Computed values

wurtzite GaN (space group P63mc), interstitial Rh, charge +1, spin 1, about C3v symmetry, nucleus: Ga with 4 N at 1.92 to 1.94 Å, 4.12 Å from the atom with the most spin, mean of 3 alike / PBEsol on HSE06 geometries / quadrupole coupling eQVzz/h of ⁶⁹Ga 5.98 MHz / net spin on the atom (in its Voronoi cell) 0.024 electrons